DFT results

Q: What does HSE give for monoclinic Ga2 Se7 Si2 (C2/m) (remark: doubtful: it includes the strain energy of another functional's geometry)?
A: The ΔHf is -0.29 eV per atom.

Task: estimate the GGA-PBEsol result for cubic Au1 Mo3 (Pm-3n).
Answer: electronic DOS in a window of about ±0.2 eV centered on the Fermi energy 0.747 states/eV per atom, G_VRH 79.92 GPa, E_VRH 217.9 GPa, C11 485.6 GPa, C12 155.9 GPa and C44 46.94 GPa

Q: What does GGA-PBEsol give for Ru3Co2 (I4/mmm) (-2.4% uniaxial strain along [001])?
A: The E_strain is 6.001 meV atom⁻¹ and the uniaxial stress (tension positive) is -6.171 GPa.

Q: What does PET-OMAD-S (machine-learned potential) give for Hf2ScN (R3m) (remark: without LO-TO splitting)?
A: The highest Γ-point phonon frequency is 511 cm-1.

Task: estimate the GGA-PBEsol result for orthorhombic Ag1 Rh5 (Cmmm).
Answer: mean atomic volume 14.0 Å^3/atom

Task: estimate the SevenNet-0 (machine-learned potential) result for Mn2FeAs (F-43m) (-1% uniaxial strain along [111]).
Answer: mean atomic volume 11.6 Å^3/atom

Q: What does HSEsol give for rhombohedral Al4 Br6 C1 O1 (R3m)?
A: The theoretical Eg is 2.84 eV.

Task: estimate the PET-OMat-S (machine-learned potential) result for orthorhombic Ce1 Fe1 Ga2 (Cmcm).
Answer: mean atomic volume 18.5 Å^3/atom